Calculated properties

Q: What does DFT-r2SCAN give for trigonal Ru2SrBa3O9 (P-3m1, #164) (at T = 300 K)?
A: The force from third-order IFCs as % of that from second-order IFCs at classical thermal displacements is 15, the % of heat-carrying phonon scattering from 4ph processes is 13 and the percentage contribution of tunneling to thermal conductivity is 19.

Q: What does HSE06 + spin-orbit coupling give for electrons in the conduction band of monoclinic ordered Mg0.5Cd0.5Te0.75Se0.25 (C2, #5)?
A: The 900 K Seebeck coefficient when doped to 1e+18 carriers per cubic centimeter is -408 uV/K, the 900 K Seebeck coefficient when doped to 1e+19 carriers per cubic centimeter is -219 uV/K and the 900 K Seebeck coefficient when doped to 1e+20 carriers per cubic centimeter is -78 uV/K.

Task: estimate the DFT-HSE06 result for trigonal GaScTeO6 (P-31c, #163).
Answer: high-frequency relative permittivity 3.78, refraction index 1.94, birefringence δ 0.078, sub-gap reflectivity R 0.103 and electronic polarizability 11.5 Å³ per formula unit

Q: What does r²SCAN+rVV10 give for trigonal Bi2SbSe3 (P-3m1, #164)?
A: The Bi RMS displacement per axis at 298 K is 0.114 Å, the Sb RMS displacement per axis at 298 K is 0.134 Å and the Se RMS displacement per axis at 298 K is 0.106 Å.

Q: What does PBEsol + spin-orbit coupling give for cubic ordered Hf0.5Zr0.5Al2 (F-43m, #216)?
A: The median phonon energy weighted by contribution to the resistivity at 77 K is 17 meV.

Task: estimate the DFT-r2SCAN result for shimazakiite-4O (dicalcium diborate).
Answer: rms displacement u_rms of Ca along [100] at T = 298 K 0.082 Å, r.m.s. amplitude of vibration of calcium parallel to the b axis at 298 K 0.084 Å, r.m.s. amplitude of thermal vibration of Ca along the c-axis at T = 298 K 0.082 Å, rms displacement u_rms of B along [100] at T = 298 K 0.088 Å, r.m.s. amplitude of vibration of boron parallel to the b axis at 298 K 0.076 Å and r.m.s. amplitude of thermal vibration of B along the c-axis at T = 298 K 0.077 Å

Q: What does DFT-r2SCAN give for monoclinic Hf3Sr2O8 (C2/m, #12) (at T = 300 K)?
A: The lattice thermal conductivity κL in the a direction is 5.4 W/(m·K), the lattice contribution to the b-axis thermal conductivity is 7.3 W/(m·K) and the κ_lat (c axis) is 8.5 W/(m·K).

Q: What does DFT-r2SCAN give for orthorhombic ZrW2O8 (zirconium tungstate) (Pmn21, #31) (remark: signs depend on the cell's orientation)?
A: The piezoelectric strain constant d15 is 31.4 pC/N, the piezoelectric strain constant d24 is 2.7 pC/N, the piezoelectric strain constant d31 is 3.8 pC/N, the piezoelectric strain constant d32 is -2.6 pC/N and the piezoelectric strain constant d33 is 2.8 pC/N.

Task: estimate the r²SCAN + spin-orbit coupling result for electrons in the conduction band of monoclinic ZnSb2F8 (C2/m, #12).
Answer: 300 K Seebeck coefficient when doped to 1e+18 carriers per cubic centimeter -605 uV/K, 300 K Seebeck coefficient when doped to 1e+19 carriers per cubic centimeter -408 uV/K, 300 K Seebeck coefficient when doped to 1e+20 carriers per cubic centimeter -220 uV/K and 300 K Seebeck coefficient when doped to 1e+21 carriers per cubic centimeter -88 uV/K

Task: estimate the DFT-r2SCAN result for G-phase Ni16Ta6Si7.
Answer: mean coefficient of linear thermal expansion at 100 K 4.4 ppm/°C, mean coefficient of linear thermal expansion at 200 K 7.2 ppm/°C, mean coefficient of linear thermal expansion at 300 K 8.2 ppm/°C, mean coefficient of linear thermal expansion at 400 K 8.6 ppm/°C, mean coefficient of linear thermal expansion at 500 K 8.9 ppm/°C and mean coefficient of linear thermal expansion at 700 K 9.1 ppm/°C

Q: What does DFT-r2SCAN give for rhombohedral Ge5Te6 (R-3m, #166)?
A: The maximum phonon energy is 25 meV.

Q: What does DFT-r2SCAN give for monoclinic Ti2Y2SiO9 (C2/m, #12) (remark: has imaginary modes)?
A: The static εr is 36.

Task: estimate the DFT-r2SCAN result for gamma-trizinc bis(orthophosphate) (P21/c, #14).
Answer: average on-site force constant of Zn 165 N/m, average on-site force constant of P 1002 N/m and average on-site force constant of O 345 N/m

Q: What does DFT-r2SCAN give for cubic TiFe2Si (Fm-3m, #225) (at T = 300 K)?
A: The frequency below which phonons contribute 50% of κL in 100 nm grains is 222 cm^-1 and the frequency below which phonons contribute 90% of κL in 100 nm grains is 315 cm^-1.

Task: estimate the HSE06 + spin-orbit coupling result for electrons in CaSi2O5 (P-1).
Answer: 300 K Seebeck coefficient when doped to 1e+18 carriers per cubic centimeter -392 uV/K, 300 K Seebeck coefficient when doped to 1e+19 carriers per cubic centimeter -202 uV/K and 300 K Seebeck coefficient when doped to 1e+20 carriers per cubic centimeter -63 uV/K

Q: What does r²SCAN + spin-orbit coupling give for electrons in the conduction band of orthorhombic CaTiS3 (calcium titanium sulfide) (Pnma, #62) (remark: The undoped crystal's own electrons and holes change the coefficient by 10 μV/K or more up to 10¹⁸ per cm³ at 600 K and up to 10¹⁹ at 900 K, and the second set's often at heavier doping and lower temperature too. Those values hang on the gap, and on giving electrons and holes the same relaxation time. r2SCAN usually makes a gap too narrow. HSE06 gives these bands a gap of 1.00 eV)?
A: The 600 K Seebeck coefficient when doped to 1e+18 carriers per cubic centimeter is -490 uV/K, the 600 K Seebeck coefficient when doped to 1e+19 carriers per cubic centimeter is -465 uV/K, the 600 K Seebeck coefficient when doped to 1e+20 carriers per cubic centimeter is -272 uV/K and the 600 K Seebeck coefficient when doped to 1e+21 carriers per cubic centimeter is -99 uV/K.